DFT results

1. monoclinic zirconia, niobium–vacancy defect pair (Nb(Zr)–V(O)), charge -2, spin 1/2, on the O site with 4 Zr at a mean 2.21 Å, about C1 symmetry, nucleus: O with 2 Zr at 1.99 to 2.08 Å and 1 Nb at 2.32 Å, 2.32 Å from the atom with the most spin: PBEsol on HSE06 geometries a_iso(¹⁷O) -9.49 MHz, ¹⁷O anisotropic HFCC A_aniso (A∥ = A_iso + 2A_aniso) -1.34 MHz, electric quadrupole interaction constant eQV_zz/h of O-17 -0.79 MHz, spin density integrated over the atom's Voronoi cell 0.014 electrons
2. HZO (Pc), silicon–strontium defect pair (Si(Hf)–Sr(Hf)), polar orthorhombic phase, Hf and Zr in alternate (001) planes, charge -1, spin 1/2, about C1 symmetry, nucleus: O with 2 Hf at 2.07 to 2.12 Å and 1 Zr at 2.15 Å, 2.56 Å from the atom with the most spin: r2SCAN on HSE06 geometries (remark: this charge is never the stable one; in a test radical the isotropic part was over 25% off the all-electron value) a_iso(¹⁷O) -11.4 MHz, ¹⁷O anisotropic HFCC A_aniso (A∥ = A_iso + 2A_aniso) -9.58 MHz
3. beta-Ga2O3 (C2/m), N on O's site next to S on O's site, charge 0, spin 1/2, on the O site with 3 Ga at a mean 1.91 Å and the O site with 3 Ga at a mean 1.87 Å, about C1 symmetry, nucleus: O with 3 Ga at 1.84 to 1.94 Å, 3.03 Å from the atom with the most spin: r2SCAN on HSE06 geometries (remark: this charge is never the stable one; in a test radical the isotropic part was over 25% off the all-electron value) a_iso(¹⁷O) -2.72 MHz, ¹⁷O anisotropic HFCC A_aniso (A∥ = A_iso + 2A_aniso) -3.61 MHz
4. monoclinic hafnium oxide (P21/c), lutetium–niobium defect pair (Lu(Hf)–Nb(Hf)), charge +1, spin 1/2, about C1 symmetry, nucleus: O with 2 Hf at 2.14 to 2.16 Å and 1 Lu at 2.33 Å, with the most spin: HSE06 hybrid DFT a_iso(¹⁷O) -44.3 MHz, ¹⁷O anisotropic HFCC A_aniso (A∥ = A_iso + 2A_aniso) -120 MHz, electric quadrupole interaction constant eQV_zz/h of O-17 -14.4 MHz, asymmetry parameter η 0.27, spin density integrated over the atom's Voronoi cell 0.806 electrons, net s-electron spin within the atom's projector augmented-wave sphere 0.011 electrons
5. sapphire (alumina), silicon–silicon defect pair (Si(Al)–Si(Al)), charge +1, spin 1/2, about C1 symmetry, nucleus: O with 3 Al at 1.81 to 1.91 Å, 2.29 Å from the atom with the most spin: HSE06 hybrid DFT (remark: this charge is never the stable one) a_iso(¹⁷O) -104 MHz, ¹⁷O anisotropic HFCC A_aniso (A∥ = A_iso + 2A_aniso) -13.1 MHz, electric quadrupole interaction constant eQV_zz/h of O-17 2.38 MHz, asymmetry parameter η 0.77, spin density integrated over the atom's Voronoi cell 0.093 electrons, net s-electron spin within the atom's projector augmented-wave sphere 0.011 electrons
6. cassiterite (tin dioxide), ruthenium-on-tin substitution, charge +1, spin 3/2, about D2h symmetry, nucleus: O with 3 Sn at 2.05 to 2.07 Å, 3.62 Å from the atom with the most spin, mean of 4 alike: r2SCAN on HSE06 geometries (remark: in a test radical the isotropic part was over 25% off the all-electron value) a_iso(¹⁷O) -0.20 MHz, ¹⁷O anisotropic HFCC A_aniso (A∥ = A_iso + 2A_aniso) -0.24 MHz
7. hexagonal La2O3 (P-3m1), Ge on La's site next to interstitial O, charge +2, spin 1/2, about C1 symmetry, nucleus: O with 1 O at 1.32 Å and 3 La at 2.58 to 3.27 Å, part of the defect and with the most spin: PBEsol on HSE06 geometries a_iso(¹⁷O) -19.6 MHz, ¹⁷O anisotropic HFCC A_aniso (A∥ = A_iso + 2A_aniso) -78.1 MHz, electric quadrupole interaction constant eQV_zz/h of O-17 14.6 MHz, spin density integrated over the atom's Voronoi cell 0.451 electrons
8. α-quartz silica, sulfur–tin defect pair (S(O)–Sn(Si)), charge +1, spin 1/2, about C1 symmetry, nucleus: O with 2 Si at 1.62 Å, 3.3 Å from the atom with the most spin: r2SCAN on HSE06 geometries (remark: in a test radical the isotropic part was over 25% off the all-electron value) a_iso(¹⁷O) -7.38 MHz, ¹⁷O anisotropic HFCC A_aniso (A∥ = A_iso + 2A_aniso) -2.57 MHz
9. rutile germanium dioxide, aluminum–aluminum defect pair (Al(Ge)–Al(Ge)), charge -1, spin 1/2, about Cs symmetry, nucleus: O with 1 Ge at 1.97 Å and 2 Al at 1.97 to 2.01 Å, with the most spin: HSE06 hybrid DFT a_iso(¹⁷O) -53.8 MHz, ¹⁷O anisotropic HFCC A_aniso (A∥ = A_iso + 2A_aniso) -124 MHz, electric quadrupole interaction constant eQV_zz/h of O-17 -12.2 MHz, asymmetry parameter η 0.29, spin density integrated over the atom's Voronoi cell 0.816 electrons, net s-electron spin within the atom's projector augmented-wave sphere 0.013 electrons
10. periclase (magnesium oxide), cobalt-on-magnesium substitution, charge +2, spin 1/2, about D3d symmetry, nucleus: O with 6 Mg at 2.09 to 2.12 Å, 3.62 Å from the atom with the most spin, mean of 2 alike: r2SCAN on HSE06 geometries (remark: in a test radical the isotropic part was over 25% off the all-electron value) a_iso(¹⁷O) -2.36 MHz, ¹⁷O anisotropic HFCC A_aniso (A∥ = A_iso + 2A_aniso) -1.52 MHz
11. anatase titanium dioxide (I41/amd), yttrium-on-titanium substitution, charge 0, spin 1/2, about C2v symmetry, nucleus: O with 2 Ti at 2.14 Å and 1 Y at 2.33 Å, with the most spin: HSE06 hybrid DFT (remark: a lower, rearranged state exists) a_iso(¹⁷O) -48.4 MHz, ¹⁷O anisotropic HFCC A_aniso (A∥ = A_iso + 2A_aniso) -131 MHz, electric quadrupole interaction constant eQV_zz/h of O-17 -14.7 MHz, asymmetry parameter η 0.31, spin density integrated over the atom's Voronoi cell 0.897 electrons, net s-electron spin within the atom's projector augmented-wave sphere 0.013 electrons
12. bixbyite indium oxide (Ia-3), nitrogen–zinc defect pair (N(O)–Zn(In)), charge -1, spin 1/2, on the In site with 6 O at a mean 2.19 Å, about C1 symmetry, nucleus: O with 1 Zn at 2.07 Å and 3 In at 2.18 to 2.24 Å, 2.92 Å from the atom with the most spin: r2SCAN on HSE06 geometries (remark: in a test radical the isotropic part was over 25% off the all-electron value) a_iso(¹⁷O) -11.2 MHz, ¹⁷O anisotropic HFCC A_aniso (A∥ = A_iso + 2A_aniso) -5.51 MHz
13. bixbyite yttrium oxide, germanium–oxygen defect pair (Ge(Y)–O(i)), charge 0, spin 1/2, on the Y site with 6 O at a mean 2.28 Å, about C1 symmetry, nucleus: O with 3 Y at 2.17 to 2.44 Å and 1 O at 2.19 Å, part of the defect and with the most spin: DD-PBE0 on HSE06 geometries (remark: this charge is never the stable one) a_iso(¹⁷O) -47.8 MHz, ¹⁷O anisotropic HFCC A_aniso (A∥ = A_iso + 2A_aniso) -122 MHz, electric quadrupole interaction constant eQV_zz/h of O-17 -12.8 MHz, spin density integrated over the atom's Voronoi cell 0.778 electrons
14. carbon (Fd-3m), aluminum–oxygen defect pair (Al(C)–O(C)), charge 0, spin 1/2, about Cs symmetry, nucleus: O with 2 C at 1.45 Å and 1 Al at 1.71 Å, part of the defect, 2.09 Å from the atom with the most spin: DD-PBE0 on HSE06 geometries a_iso(¹⁷O) -182 MHz, ¹⁷O anisotropic HFCC A_aniso (A∥ = A_iso + 2A_aniso) -12.9 MHz, electric quadrupole interaction constant eQV_zz/h of O-17 -10.9 MHz, spin density integrated over the atom's Voronoi cell 0.090 electrons